First-principles data

When ordered SnSe0.5Te0.5 (space group No. 166) is calculated with PBE, the calculated energy gap between occupied and unoccupied states is 0.000 eV.
When a neutral C interstitial in C (space group No. 166) (36-site supercell) is calculated with r2SCAN0 (remark: doubtful: the moment doesn't fit the electron count, so bands are partly filled on this k-mesh), the calculated energy gap between occupied and unoccupied states is 0.000 eV, the cell spin magnetic moment is 1 Bohr magnetons and the largest local spin magnetic moment μ_spin is 0.484 Bohr magnetons.
We ran PBEsol on In4Ga2P3Sb3 (space group No. 25) and found that its calculated energy gap between occupied and unoccupied states is 0.089 eV.
When a Ge-for-Ga substitution in ordered In0.5Ga0.5P0.5As0.5 (space group No. 21) ((110) biaxial strain ε_∥ = -2.4% (ordered-cell indexing), 1 of 8 sublattice sites) is calculated with PBE, the calculated energy gap between occupied and unoccupied states is 0.000 eV.
When a neutral N interstitial in Ti2N2O (space group No. 36) (30-site supercell) is calculated with r2SCAN0, the calculated energy gap between occupied and unoccupied states is 2.654 eV, the cell spin magnetic moment is 1 Bohr magnetons and the largest local spin magnetic moment μ_spin is 0.189 Bohr magnetons.
We ran optB86b-vdW on BiSbSeTe2 (space group No. 1) and found that its calculated energy gap between occupied and unoccupied states is 0.138 eV.
When a neutral missing As atom in ordered In0.25Ga0.75P0.75As0.25 (space group No. 156) (32-site supercell) is calculated with PBEsol, the calculated energy gap between occupied and unoccupied states is 0.000 eV.
We ran PBEsol on a neutral missing N atom (site 5 of 8) in GeSi2N4 (space group No. 6) (28-site supercell) and found that its calculated energy gap between occupied and unoccupied states is 0.000 eV.
When a neutral missing Al atom in ordered In0.5Ga0.25Al0.25As (space group No. 160) (32-site supercell) is calculated with BLYP, the calculated energy gap between occupied and unoccupied states is 0.000 eV.
We ran HSEsol on nevskite (BiSe) and found that its calculated energy gap between occupied and unoccupied states is 0.186 eV.
When a C-for-N substitution (site 2 of 3) in ordered Sc0.75Al0.25N (space group No. 47) (biaxial ε_∥ = +0.75% in (100) ({110} in cubic indices), 1/16 substitution) is calculated with PBEsol, the calculated energy gap between occupied and unoccupied states is 0.000 eV.
When Sb substituting for Ge (next to 2 Si and 2 Sn) in SnSi3Ge4 (space group Amm2) (under +2.4% of biaxial strain in the (001) plane, 25% Sb) is calculated with LDA (VWN), the calculated energy gap between occupied and unoccupied states is 0.000 eV.
When a Pb-for-Al substitution in ordered AlAs0.25Sb0.75 (space group No. 121) (25% Pb-doped) is calculated with SCAN, the calculated energy gap between occupied and unoccupied states is 0.000 eV.
We ran PBE on ordered Ga0.6Al0.4As0.8Sb0.2 (space group No. 160) and found that its calculated energy gap between occupied and unoccupied states is 0.000 eV.
We ran r2SCAN+rVV10 on a neutral H interstitial in ordered Sb2Se0.5Te2.5 (space group No. 2) (30-site supercell) and found that its calculated energy gap between occupied and unoccupied states is 0.000 eV.
We ran SCAN on a neutral F interstitial in ordered W0.5Mo0.5SSe (space group No. 187) (24-site supercell) and found that its calculated energy gap between occupied and unoccupied states is 0.000 eV.
We ran revPBE on Mo3InTe3 (space group No. 176) and found that its calculated energy gap between occupied and unoccupied states is 0.000 eV.
We ran LDA on ordered InAs0.25P0.75 (space group No. 215) and found that its calculated energy gap between occupied and unoccupied states is 0.107 eV.
We ran PBE on Y2ZnSe4 spinel and found that its calculated energy gap between occupied and unoccupied states is 0.177 eV.
When substitutional N in 2H-Si (doped with 25% nitrogen and biaxially strained by -1.5% in the (0001) plane) is calculated with PBEsol, the calculated energy gap between occupied and unoccupied states is 0.000 eV.
We ran LDA+U on PdCu2O4 (space group No. 15) and found that its calculated energy gap between occupied and unoccupied states is 0.018 eV.
When a Ca-for-Na substitution in NaMo3Se3 (space group No. 176) (1/4 substitution) is calculated with PBEsol, the calculated energy gap between occupied and unoccupied states is 0.000 eV.
When an As-for-Si substitution (site 1 of 3) in ordered Sn0.5Ge0.125Si0.375 (space group No. 25) (16.7% As-doped) is calculated with PBE0 (remark: doubtful: a missing or small moment may come from starting with too little spin, or none), the calculated energy gap between occupied and unoccupied states is 0.000 eV, the cell spin magnetic moment is 0.000 Bohr magnetons and the largest local spin magnetic moment μ_spin is 0.000 Bohr magnetons.
When a neutral Ga-on-As antisite (next to 3 Ga and 1 In) in In4Ga2P3As3 (space group No. 1) (24-site supercell) is calculated with PBEsol, the calculated energy gap between occupied and unoccupied states is 0.000 eV.
We ran rSCAN on α2-Ti3Al and found that its calculated energy gap between occupied and unoccupied states is 0.000 eV.
We ran PBE on a Zn-for-Al substitution (site 2 of 2) in InGa4Al2Sb7 (space group No. 1) (1/4 substitution) and found that its calculated energy gap between occupied and unoccupied states is 0.000 eV.
When a N-for-O substitution (site 5 of 6) in ordered Zr0.5Ti0.5SiO4 (space group No. 6) (12.5% N-doped) is calculated with PBE0, the calculated energy gap between occupied and unoccupied states is 3.619 eV, the cell spin magnetic moment is 1 Bohr magnetons and the largest local spin magnetic moment μ_spin is 0.553 Bohr magnetons.
When a neutral H interstitial in B1 CdO (32-site supercell) is calculated with r²SCAN, the calculated energy gap between occupied and unoccupied states is 0.000 eV.
We ran r2SCAN+D3(BJ) on an Al-for-In substitution (next to 3 P and 1 Sb) in ordered InP0.5As0.25Sb0.25 (space group No. 160) (1/16 substitution) and found that its calculated energy gap between occupied and unoccupied states is 0.000 eV.
When ordered Hg0.5Zn0.5S0.5Se0.5 (space group No. 156) is calculated with PBEsol, the calculated energy gap between occupied and unoccupied states is 0.000 eV.
We ran PBEsol on Ga substituting for Ge (site 4 of 5) in SiGe7 (space group Amm2) (1 in 28) and found that its calculated energy gap between occupied and unoccupied states is 0.000 eV.
When a neutral W interstitial in ordered W0.75Mo0.25Se1.5Te0.5 (space group No. 187) (36-site supercell) is calculated with r²SCAN (remark: doubtful: the cells may differ in a second way, such as a distortion that only some of them made, so their differences needn't come from the stated change), the calculated energy gap between occupied and unoccupied states is 0.000 eV.